DFT results

4H-SiC, Co$_\text{Si}$, at the h site of Si, total magnetic moment 1 μ_B for q = 0 and 2 μ_B for q = -1, metastable configuration for q = -1; DFT (r2SCAN) (remark: such values missed their lab check); E(q = 0, R$_{eq}$ of q = -1) − E(q = 0, R$_{eq}$ of q = 0): 0.32 eV; electron–phonon coupling strength (Huang–Rhys factor) in charge state 0, from the geometry of charge state -1: 5.2; 1D effective phonon energy ħΩ, charge 0, 0/-1 CCD: 52 meV; E(q = -1, R$_{eq}$ of q = 0) − E(q = -1, R$_{eq}$ of q = -1): 0.34 eV; electron–phonon coupling strength (Huang–Rhys factor) in charge state -1, from the geometry of charge state 0: 5.3; 1D effective phonon energy ħΩ, charge -1, 0/-1 CCD: 56 meV
monoclinic HfO$_{2}$, Sn$_\text{Hf}$, net spin moment: 1 μB for charge -1, 0 μB for charge -2; DFT (r2SCAN) (remark: one charge is never the lowest (negative U); such values missed their lab check); E(q = -1, R$_{eq}$ of q = -2) − E(q = -1, R$_{eq}$ of q = -1): 1.10 eV; electron–phonon coupling strength (Huang–Rhys factor) in charge state -1, from the geometry of charge state -2: 23; 1D effective phonon energy ħΩ, charge -1, -1/-2 CCD: 42 meV; E(q = -2, R$_{eq}$ of q = -1) − E(q = -2, R$_{eq}$ of q = -2): 0.99 eV; electron–phonon coupling strength (Huang–Rhys factor) in charge state -2, from the geometry of charge state -1: 21; 1D effective phonon energy ħΩ, charge -2, -1/-2 CCD: 40 meV